Calculations on W$_{3}$S$_{2}$Se$_{2}$Te$_{2}$ (P3m1) (under an applied pressure of 1 GPa) with r2SCAN+rVV10 yield an orientationally averaged effective hole mass (harmonic average) of 1.021 m_e.
With HSE06, we obtain for NbPtS$_{2}$Se$_{2}$ (R3m) (under an applied pressure of 3 GPa) a density of electronic states g(E) within roughly 0.2 eV on either side of the Fermi level of 0.341 states/eV per atom.
Calculations on Nb$_{3}$Au$_{4}$ (I4/mmm) with MACE-MPA-0 (machine-learned potential) (remark: without LO-TO splitting) yield a maximum zone-center phonon frequency (no LO-TO splitting) of 161 cm⁻¹.
With PBEsol, we obtain for YMn2Co2 (#139) (remark: doubtful) a magnetization M of 0.00 μB/atom.
Calculations on C$_{6}$H$_{8}$As$_{2}$ (P2$_{1}$/c) (under an applied pressure of 8 GPa) with LDA yield a computed minimum direct band gap of 0.740 eV.
Calculations on EuSrTi$_{2}$O$_{6}$ (I$\bar{4}$2m) (under an applied pressure of 6 GPa) with mBEEF yield a computed electronic band gap of 0.00 eV.
With r²SCAN, we obtain for antiperovskite Ba$_{3}$SnO (uniaxially strained by -1.5% along [001]) a minimum optical phonon frequency ω$_{min}$ at the Γ point (imaginary modes negative) of 42.05 cm⁻¹.
Calculations on Ag$_{7}$Ge (Fm$\bar{3}$m) (constrained to the Pd$_{7}$Ge lattice) with PBEsol yield a bulk modulus of 234 GPa.
Calculations on GaSiP (R3m) with r²SCAN yield an average volume per atom of 20.2 Å³ per atom.
Calculations on Ti$_{2}$WSn (Cmcm) with OFR2 yield a density of electronic states g(E) within roughly 0.2 eV on either side of the Fermi level of 0.380 states/eV per atom.
Calculations on Hf$_{2}$FeIr$_{3}$ (Cmmm) with LDA yield a density of electronic states g(E) within roughly 0.2 eV on either side of the Fermi level of 0.831 states/eV per atom, a spin polarization near the Fermi level of -37.05 % and a maximum spin magnetic moment on a single atom of 1.754 μB.
Calculations on Ti$_{3}$Pd$_{5}$ (P4/mmm) (uniaxially strained by +2.4% along [100]) with HSE03 yield a density of electronic states g(E) within roughly 0.2 eV on either side of the Fermi level of 0.521 states/eV per atom, a total energy per atom referenced to zero strain of 1.329 meV per atom and a σ$_{uniaxial}$ (tensile > 0) of 1.149 GPa.
Calculations on SrMgO$_{2}$ (Cmcm) with PBEsol (remark: without LO-TO splitting) yield a maximum zone-center phonon frequency (no LO-TO splitting) of 663 cm⁻¹.
With r²SCAN, we obtain for Fe$_{4}$Co$_{2}$PdNi$_{3}$ (Amm2) an average volume per atom of 11.6 Å³ per atom.
With HSE06+D3(BJ), we obtain for Hf$_{2}$PtS$_{2}$Se$_{4}$ (Cm) (uniaxially strained by -1% along [001]) a computed minimum direct band gap of 1.645 eV.
With optB88-vdW, we obtain for Ba$_{2}$SrFeO$_{6}$ (Fm$\bar{3}$m) a magnetization M of 0.40 μB/atom.